{"compound": "Si", "system": "N_Si–F_i complex, charge 0, C1 but nearly Cs symmetry, local vibrational mode: the 2nd highest of 3", "method": "HSE06 at r2SCAN's lattice", "harmonic vibrational frequency (64-site supercell, single k-point) [1/cm]": 699}